Computed values

[optB88-vdW] WMo₄N₅ (tungsten molybdenum nitride) [P-6m2], neutral missing molybdenum atom (v_Mo) (site 1 of 2), periodic cell with 40 atoms (remark: doubtful: the cells may differ in a second way, such as a distortion that only some of them made, so their differences needn't come from the stated change): mean density of states in a window of roughly ±0.4 eV centred on EF = 0.458 states/eV per atom
[GGA-PBEsol] Pd-Zn compound PdZn₃ [I4/mmm], (100)-oriented surface, 9.2 Å thin film: WF = 4.51 eV
[GGA-PBEsol] Zr-Fe-Ni-Pd compound ZrFeNiPd₃ [R3m]: heat of formation = -0.21 eV atom⁻¹
[HSE] Hf-Rh-Au compound Hf₂Rh₂Au [P4/mbm], (100)-oriented surface, 7.4 Å thin film: WF = 3.84 eV
[r²SCAN] nickel aluminate (NiAl₂O₄) [Fd-3m], molybdenum atom occupying a nickel lattice site (Mo_Ni), 1/4 substitution (remark: doubtful: the cell isn't fully relaxed): mean density of states in a window of roughly ±0.4 eV centred on EF = 0.244 states/eV per atom, degree of spin polarisation around EF = -37.62 %, cell spin magnetic moment = 7.388 Bohr magnetons, largest local magnetic moment (spin contribution) = 1.619 Bohr magnetons
[GGA-PBEsol] Fe-Co-Ni-Pt compound Fe₂CoNiPt₂ [Amm2]: magnetic moment per atom = 1.48 Bohr magnetons per atom
[GGA-PBEsol] Pd8In [I4/mmm]: heat of formation = -0.22 eV atom⁻¹
[PET-OMAD-S (machine-learned potential)] Zn2Si2AsP3 [C2]: bulk modulus B0 = 85 GPa
[GGA-PBEsol] HfTiIr₂Ni₄Ge₄ [I4mm]: average volume per atom = 13.7 Å³ per atom
[r2SCAN+D3(BJ)] hafnium nitride (HfN) [P6₃/mmc] (remark: doubtful): mean magnitude of the group velocity on the Fermi surface = 5.092 10⁵ m/s
[PET-MAD-S 1.6 (machine-learned potential)] La-Au-Ag-Al compound La₂Au₃AgAl₄ [P-4m2], neutral missing lanthanum atom (v_La), pure-element reservoirs, 30-atom supercell: E_form = 4.05 eV
[GGA-PBEsol] In₆GaN₇ (indium gallium nitride) [R-3], neutral hydrogen interstitial (Hᵢ), pure-element reservoirs, 28-atom supercell: E_form = 0.73 eV
[GGA-PBEsol] RbLiHgF6 [P312], neutral Hg interstitial, 27-atom cell, from the pure elements: E_form = -4.22 eV
[PET-OMat-S (machine-learned potential)] HfGa2 [Cmmm], (100) surface, 7.9 Å film: surface formation energy = 1.43 J/m2
[HSE] FrTlCl₃ (francium thallium chloride), (110)-cut slab, thickness ≈ 8 Å, F substituted for the outermost Cl: calculated min. direct gap = 3.316 eV
[r2SCAN+rVV10] TiNbNi [Ima2], (010) surface, 6.1 Å film: WF = 3.56 eV
[r²SCAN] majindeite (Mg₂Mo₃O₈), hafnium atom occupying a magnesium lattice site (Hf_Mg) (6-fold site), 1/4 substitution (remark: doubtful: a label or description may not fit the structure that was computed): lattice constant a = 5.774 Å, length of lattice vector c = 10.44 Å, mean distance between the dopant and its 6 nearest neighbours = 2.092 Å, lattice volume change on a per-atom basis = 1.653 %
[EAM (force field)] Ni-Ag-Cu-Al compound NiAg₃Cu₂Al₈ [Pm] (remark: doubtful: it relaxed to a cell whose proportions differ from the given one's by over 8%): G_Hill = 35.43 GPa, Young's modulus (Voigt–Reuss–Hill average) = 95.87 GPa, maximum zone-centre phonon frequency ω_max of the modelled cell = 312.4 1/cm, energy relative to the composition-weighted average of Ag₂CuAl₄ and Ni₂CuAl₄ in their R3m forms = 4.903 meV/atom, Poisson's ratio (Voigt–Reuss–Hill average) = 0.353, polycrystalline longitudinal elastic wave velocity vl = 5.338 km/s
[r²SCAN] SrLaFeSnO₆ [Pc], neutral antisite tin on the strontium sublattice (Sn_Sr), periodic cell with 40 atoms (remark: not the ground state): cell spin magnetic moment = 20 Bohr magnetons, largest local magnetic moment (spin contribution) = 4.050 Bohr magnetons
[GGA-PBEsol] V6WO12 [R-3], neutral O interstitial, 38-atom cell, from the pure elements: E_form = -2.45 eV
[PET-MAD-S 1.6 (machine-learned potential)] radium telluride (RaTe) [Fm-3m]: average volume per atom = 48.1 Å³ per atom
[r²SCAN] Zr-Au-In compound Zr₄AuIn₃ [P4/mmm], tantalum atom occupying a zirconium lattice site (Ta_Zr) (next to 8 In and 4 Zr), 1/16 substitution: mean density of states in a window of roughly ±0.4 eV centred on EF = 0.621 states/eV per atom
[SevenNet-l3i5 (machine-learned potential)] TiHf2TaSe8 [P2/m], Sb substituting for Se (site 2 of 4), 1 in 16 (remark: doubtful: it includes the strain energy of another functional's geometry): substitutional energy = 1.46 eV
[r²SCAN] chalcopyrite silver indium sulfide [I-42d]: bulk modulus B0 = 59 GPa [lab value: bulk modulus = 54.1 GPa (chalcopyrite)]
[rVV10] Ta₂MoVS₈ (tantalum molybdenum vanadium sulfide) [Pmm2]: mean density of states in a window of roughly ±0.4 eV centred on EF = 0.448 states/eV per atom, degree of spin polarisation around EF = -11.84 %, largest local magnetic moment (spin contribution) = 1.101 Bohr magnetons
[optB88-vdW] Ba-Zn-Al compound Ba₄ZnAl [P4/mmm], neutral barium self-interstitial (Baᵢ), periodic cell with 24 atoms: mean density of states in a window of roughly ±0.4 eV centred on EF = 1.069 states/eV per atom
[r²SCAN] NiAl5 [I4/mcm]: lattice constant a = 6.168 Å, length of lattice vector c = 9.768 Å
[r²SCAN] CdSn₂Te₃ (cadmium tin telluride) [I4/mmm], (100)-oriented surface, 4.4 Å thin film: ionisation energy = 5.10 eV
[GGA-PBEsol] La5Si3O [P63/mcm], N substituting for O, 1 in 4: mean density of states in a window of roughly ±0.4 eV centred on EF = 0.690 states/eV per atom
[r²SCAN] HfNb4N5 [I4/m]: average volume per atom = 11.0 Å³ per atom
[HSE] MnCu2O5 [C2/m], neutral Cu-on-Mn antisite, 32-atom cell: mean density of states in a window of roughly ±0.4 eV centred on EF = 0.207 states/eV per atom
[GGA-PBEsol] MnZn2O3 [Cc], neutral Zn vacancy (site 2 of 2), 36-atom cell, from the pure elements (remark: doubtful: it relaxed to a cell whose proportions differ from the given one's by over 8%): E_form = 2.40 eV